Computed values

Compound & Space group & System & Functional & Remark & Result \\
\hline
ordered GeSe₀.₅Te₀.₅ & - & atomically thin sheet, strained -1.5% along both in-plane axes & GGA-PBEsol & - & average nearest-neighbor distance 2.599 Å; z_max − z_min of the atomic positions 2.889 Å; minimum distance from Se to its nearest neighbors 2.494 Å; maximum first-shell Se–neighbour separation r_max 2.680 Å \\
B₃InN₂P₂ & - & atomically thin sheet & HSE & - & average nearest-neighbor distance 1.649 Å; z_max − z_min of the atomic positions 3.766 Å; a 3.112 Å; b-axis lattice constant 5.344 Å; mean bond length between the In site and its 2 nearest neighbours 2.044 Å \\
monoclinic AlSTe & P2₁/c & +1.5% shear, axes [010] and [001] & r²SCAN & - & average nearest-neighbor distance 2.483 Å; minimum distance from S to its nearest neighbors 2.411 Å; maximum first-shell S–neighbour separation r_max 2.425 Å \\
delafossite LaCuO2 & R-3m & +3% biaxial strain in the (11-20) plane, other dimensions held & HSE & - & average nearest-neighbor distance 2.004 Å; minimum distance from Cu to its nearest neighbors 1.846 Å; maximum first-shell Cu–neighbour separation r_max 1.846 Å \\
Hf2VSe4Te2 & P3m1 & on the lattice of Mo2VSe4Te2 & rev-vdW-DF2 & - & average nearest-neighbor distance 2.641 Å; mean bond length between the Hf site and its 6 nearest neighbours 2.626 Å \\
orthorhombic ordered Sc₄As₀.₅P₀.₅Bi₃ & Immm & (100) in-plane biaxial strain of +1%, no out-of-plane cell relaxation & r²SCAN & - & average nearest-neighbor distance 2.876 Å; minimum distance from Bi to its nearest neighbors 2.949 Å; maximum first-shell Bi–neighbour separation r_max 3.137 Å \\
LuAu3As2 & C2/m & on the lattice of LaAu3As2 & GGA-PBEsol & - & average nearest-neighbor distance 2.577 Å; mean bond length between the Lu site and its 12 nearest neighbours 3.210 Å \\
orthorhombic CH₃Cl₃Sn & Pnma & +1.2% shear, axes [001] and [010] & r²SCAN+D3(BJ) & - & average nearest-neighbor distance 1.685 Å; minimum distance from Sn to its nearest neighbors 2.116 Å; maximum first-shell Sn–neighbour separation r_max 2.659 Å \\
trigonal Al₂N₂TaTi₃ & P3̄m1 & under uniaxial strain of -1.5% in the [112̄0] direction, other dimensions fixed & r²SCAN & - & average nearest-neighbor distance 2.274 Å; minimum distance from Al to its nearest neighbors 2.801 Å; maximum first-shell Al–neighbour separation r_max 2.960 Å \\
orthorhombic CdIr₂Nd & Pmma & with the lattice vectors of NdCo₂Cd & GGA-PBEsol & - & average nearest-neighbor distance 2.614 Å; avg. 1NN shell distance (Ir site) 2.719 Å \\
orthorhombic Co₅Mn₃ & Pmm2 & (001) in-plane biaxial strain of +4.5%, no out-of-plane cell relaxation & GGA-PBEsol & doubtful & average nearest-neighbor distance 2.456 Å; minimum distance from Co to its nearest neighbors 2.452 Å; maximum first-shell Co–neighbour separation r_max 2.528 Å \\
AlSiTe3 & C2/m & on the lattice of InSiTe3 & r²SCAN+D3(BJ) & - & average nearest-neighbor distance 2.561 Å; mean bond length between the Al site and its 6 nearest neighbours 2.882 Å \\
monoclinic Nb₂Ru₇ & C2/m & with the lattice vectors of Nb₂Ni₇ & r²SCAN & - & average nearest-neighbor distance 2.364 Å; avg. 1NN shell distance (Ru site) 2.541 Å \\
hexagonal B₂DyFe₃ & P6/mmm & +2.25% shear, axes [112̄0] and [0001] & GGA-PBEsol & - & average nearest-neighbor distance 2.174 Å; minimum distance from B to its nearest neighbors 2.031 Å; maximum first-shell B–neighbour separation r_max 2.071 Å \\
monoclinic MnNb₂Te₄ & C2/m & uud state & GGA-PBEsol & - & average nearest-neighbor distance 2.730 Å \\
trigonal AgBi₂In₂La & P3̄m1 & with the lattice vectors of AgLi₂LaBi₂ & GGA-PBEsol & - & average nearest-neighbor distance 2.938 Å; mean bond length between the In site and its 7 nearest neighbours 2.965 Å \\
orthorhombic MoPSb & Cmc2₁ & (100) in-plane biaxial strain of -2.4%, no out-of-plane cell relaxation & r²SCAN & - & average nearest-neighbor distance 2.474 Å; minimum distance from Sb to its nearest neighbors 2.477 Å; maximum first-shell Sb–neighbour separation r_max 2.748 Å \\
alpha-perfluoromethane & - & under 4 GPa pressure & HSE06+D3 & - & average nearest-neighbor distance 1.322 Å; minimum distance from F to its nearest neighbors 1.322 Å; maximum first-shell F–neighbour separation r_max 1.322 Å \\
tetragonal Fe₂La₃O₃P₂ & I4/mmm & +1.5% shear, axes [100] and [001] & r²SCAN & - & average nearest-neighbor distance 2.216 Å; minimum distance from P to its nearest neighbors 1.856 Å; maximum first-shell P–neighbour separation r_max 1.856 Å \\
hexagonal Se₂Te₄W₃ & P6̄m2 & (0001) in-plane biaxial strain of +2%, no out-of-plane cell relaxation & r²SCAN+rVV10 & - & average nearest-neighbor distance 2.678 Å; minimum distance from Se to its nearest neighbors 2.588 Å; maximum first-shell Se–neighbour separation r_max 2.588 Å \\
monoclinic Au₅CoFe₃Ni & Pm & with the lattice vectors of Fe₃Pt₅CoNi & GGA-PBEsol & - & average nearest-neighbor distance 2.620 Å; mean bond length between the Au site and its 12 nearest neighbours 2.655 Å \\
rhombohedral NaFeO₂ (sodium ferrite) & R3̄m & with the lattice vectors of NaCoO₂ & r²SCAN & - & average nearest-neighbor distance 2.054 Å; mean bond length between the Fe site and its 6 nearest neighbours 1.998 Å \\
cubic CS₂ (carbon bisulfide) & Pa3̄ & (001) in-plane biaxial strain of +1.6%, no out-of-plane cell relaxation & HSE06+D3 & - & average nearest-neighbor distance 1.542 Å; minimum distance from S to its nearest neighbors 1.542 Å; maximum first-shell S–neighbour separation r_max 1.542 Å \\
hexagonal AsC₂CuMn₄ & P6̄m2 & with the lattice vectors of Mn₄AuC₂As & r²SCAN & - & average nearest-neighbor distance 2.174 Å; mean bond length between the Cu site and its 12 nearest neighbours 2.835 Å \\